DFT results

According to HSE06, the (0 1 0) face of MgCdZnSe3 in Imm2 (4.2-Å-thick slab) has a VBM depth below vacuum of 6.51 eV. According to r²SCAN, a Sn_Nb center in ScNbAs in P4/nmm (1 out of 8) has a N(E) within ~0.4 eV of EF of 0.589 states/eV per atom. At the r²SCAN level, a Zn_Al center in CrCuAl in P4/nmm (1 out of 8) shows an energy of substitution of 0.70 eV. According to AM05, a Nb_Ti center in TiTaGe in P31m (1 out of 9) (remark: doubtful: it includes the strain energy of another functional's geometry) has an energy of substitution of 0.83 eV. At the r²SCAN level, a P_S center (site 3 of 3) in Ag2GaS3 in Cc (1 out of 24) shows a N(E) within ~0.4 eV of EF of 0.525 states/eV per atom. According to r²SCAN, the (11-20) surface of Sc2N in R-3m (4.8 Å film) has a mean nearest-neighbour distance of 2.071 Å, a separation of the film's two opposite outermost atomic planes of 3.279 Å and a shortest nearest-neighbor distance of 2.007 Å. According to PBEsol, Sc5Rh6Ga in Immm has a B0 of 162 GPa. According to r²SCAN, WMo2Al8 in C2/m has an a of 9.153 Å, a unit-cell parameter b of 3.640 Å and a c of 10.03 Å. According to HISS, a Ti_Y center in YScO4 in Cm (doped with 12.5% titanium) (remark: doubtful) has a theoretical max. energy gap near EF of 4.103 eV. According to LDA, Y2Ag2Mg2Ga in Cm (remark: doubtful: it includes the strain energy of another functional's geometry) has an energy of mixing ΔE_mix (reference states: Y2Ag2Ga3 and Y2Ag2Mg3, both in space group C2/m) of 6.301 meV atom⁻¹. At the PET-OMAD-S+D3(BJ) (machine-learned potential) level, Sc2Sb2S3Te3 in Pm shows a heat of formation of -0.89 eV atom⁻¹. At the PBEsol level, Nb3W2Mo3 in P-1 (remark: doubtful: it relaxed to a cell whose proportions differ from the given one's by over 8%; without LO-TO splitting) shows an ω_max(Γ) of 265 1/cm. According to r2SCAN+rVV10, a Vac_Zr× center in Zr2RhNiCu2In2 in P-4m2 (32 atoms/cell) has a N(E) within ~0.4 eV of EF of 0.585 states/eV per atom. According to rev-vdW-DF2, Re substituting for Ga in beta-GaS in P63/mmc (1 in 16) (remark: doubtful: the moment doesn't fit the electron count, so bands are partly filled on this k-mesh) has a total spin moment ms of the cell of 1.124 μB and a maximum atom-resolved spin moment of 0.716 μB. According to PBEsol, an Al_Cu center (site 2 of 2) in BaCu3O4 in Cmmm (1 out of 12) (remark: doubtful) has a total spin moment ms of the cell of 0.364 μB. According to HSE06, a thin (100)-oriented layer of Sc2Pt5Zn (slab thickness of about 8 Å, indexed in the ordered cell, Pt atoms nearest the surface replaced with Pd) has a N(E) within ~0.2 eV of EF of 0.293 states/eV per atom. At the optB88-vdW level, the (1 0 1) face of MgSc2Pd3 in P4/mmm (9.3-Å-thick slab) shows a work function Φ of 3.68 eV. According to PBEsol, a Rh_Nb center in Nb3S4 in P63/m (1 out of 12) has an a of 9.537 Å, a c of 3.346 Å, an average distance from the dopant site to its 8 nearest neighbors of 2.601 Å and a per-atom volume change ΔV/V0 of 0.430 %. According to r2SCAN+D3(BJ), the (1 1 0) face of Cs5H4Br in C2/m (13.0-Å-thick slab) has a VBM depth below vacuum of 3.09 eV. At the rMS-RPBEl level, Cd substituting for Fe in Sc2FeS4 in I41/amd (1 in 4) shows a N(E) within ~0.4 eV of EF of 0.153 states/eV per atom, a DOS spin polarization near EF of -96.27 %, a total spin moment ms of the cell of 12 μB and a maximum atom-resolved spin moment of 3.372 μB. According to LDA, a Sb_Fe center in L12 FePd3 in Pm-3m (doped with 11.1% antimony) has a N(E) within ~0.4 eV of EF of 1.059 states/eV per atom, a DOS spin polarization near EF of -51.66 %, a total spin moment ms of the cell of 33.91 μB and a maximum atom-resolved spin moment of 3.326 μB. According to WC, the (1 1 0) face of VGeO4 in I41md (4.4-Å-thick slab) (remark: doubtful: it includes the strain energy of another functional's geometry) has a surface energy σ of 1.04 J/m². At the SevenNet-0 (machine-learned potential) level, Bi3SbSeTe5 in Imm2 shows a heat of formation of -0.11 eV atom⁻¹. According to r²SCAN, a Ru_Ti center in orthorhombic lanthanum titanium trioxide in Pnma (1 out of 8) has an a of 5.614 Å, a unit-cell parameter b of 7.900 Å, a c of 5.600 Å, an average distance from the dopant site to its 6 nearest neighbors of 2.103 Å and a per-atom volume change ΔV/V0 of 1.089 %. At the DD-r2SCANH level, a neutral Mg interstitial in RbMgH2F in P4/mmm (40-atom cell) (remark: doubtful) shows a theoretical max. energy gap near EF of 2.970 eV. At the PBEsol level, the (0 0 1) face of Pd8InSn2 in Immm (6.1-Å-thick slab) shows a N(E) within ~0.2 eV of EF of 0.732 states/eV per atom. At the BEEF-vdW level, a Vac_Sb× center (next to 3 Cu) in Sr2NiCuSb2 in P-6m2 (24-atom cell, chemical potentials of the pure elements) (remark: doubtful) shows a ΔEf of 2.75 eV. According to PBEsol, Pt substituting for Ir in TiFeIrGa in F-43m (1 in 8) has an energy of substitution of 0.35 eV. At the rev-vdW-DF2 level, FeCoPI in Pmm2 shows an atomic volume of 18.5 Å³ per atom. At the r²SCAN level, a Sc_Zr center in Zr3PtNiAuZn3 in P3 (1 out of 9) shows a N(E) within ~0.4 eV of EF of 0.577 states/eV per atom. According to PBEsol, Sc4Hf3TiIr6 in Cm has a N(E) within ~0.4 eV of EF of 0.435 states/eV per atom and an energy of mixing ΔE_mix (reference states: Sc2Hf2Ir3 and Sc2Ti2Ir3, both in space group R-3m) of 8.391 meV atom⁻¹. According to PET-MAD-S 1.6 (machine-learned potential), the (10-11) face of SrMg2Cu2Sn2 in R-3m (11.5-Å-thick slab) has a surface energy σ of 1.25 J/m².